Calculated properties

Pd2Ga3 (P-3m1) by HSE => density of states N(E) averaged over approximately EF ± 0.2 eV 0.228 states/eV per atom, Voigt–Reuss–Hill shear modulus 48.41 GPa, E_VRH 128.0 GPa, C11 178.9 GPa, C12 82.18 GPa, C13 84.68 GPa
Ti2NbIn (Fm-3m) by rMS-RPBEl => density of states N(E) averaged over approximately EF ± 0.2 eV 0.868 states/eV per atom, mean carrier speed at the Fermi energy 3.623 10⁵ m/s
TaGa2Al3 (P-4m2) by HISS => density of states N(E) averaged over approximately EF ± 0.2 eV 0.348 states/eV per atom
PbO2 (C2/m), +3% [010] uniaxial strain by r²SCAN => density of states N(E) averaged over approximately EF ± 0.2 eV 0.177 states/eV per atom, elastic strain energy 5.909 meV atom⁻¹, uniaxial stress (tension positive) 4.133 GPa
VHf2S2Se4 (P3m1) by r2SCAN+D3(BJ) => density of states N(E) averaged over approximately EF ± 0.2 eV 0.231 states/eV per atom, spin polarisation of the electronic states near the Fermi level 72.16 %, maximum local spin moment 1.405 Bohr magnetons
NbTa2TiC4 (Pmm2) by r2SCAN+SOC => density of states N(E) averaged over approximately EF ± 0.2 eV 0.324 states/eV per atom
In2AuIr (Fm-3m) by GGA-PBEsol => density of states N(E) averaged over approximately EF ± 0.2 eV 0.427 states/eV per atom, mean carrier speed at the Fermi energy 8.212 10⁵ m/s, C11 141.6 GPa, C12 153.3 GPa, C44 41.89 GPa, direction-averaged Drude plasma frequency 6.747 eV
Al3CuRh2 (P4/mmm) by GGA-PBEsol => density of states N(E) averaged over approximately EF ± 0.2 eV 0.232 states/eV per atom, Voigt–Reuss–Hill shear modulus 95.45 GPa, E_VRH 243.5 GPa, C11 291.5 GPa, C12 128.1 GPa, C13 135.2 GPa
CuAgHgSnSe2Te2 (C2), -0.8% biaxial strain in the (010) plane by r2SCAN+D3(BJ)+SOC => density of states N(E) averaged over approximately EF ± 0.2 eV 0.065 states/eV per atom
monoclinic WP2, -3% (100) biaxial strain by r2SCAN+SOC => density of states N(E) averaged over approximately EF ± 0.2 eV 0.274 states/eV per atom
ScTaIr2 (Cmmm) by GGA-PBEsol => density of states N(E) averaged over approximately EF ± 0.2 eV 0.739 states/eV per atom, mean carrier speed at the Fermi energy 4.441 10⁵ m/s, Voigt–Reuss–Hill shear modulus 83.44 GPa, E_VRH 224.0 GPa, direction-averaged Drude plasma frequency 5.515 eV, orientation-averaged ρλ product 8.705 10⁻¹⁶ Ω m²
Co3Fe (R-3m) by HISS => density of states N(E) averaged over approximately EF ± 0.2 eV 0.139 states/eV per atom, spin polarisation of the electronic states near the Fermi level 45.38 %, maximum local spin moment 3.338 Bohr magnetons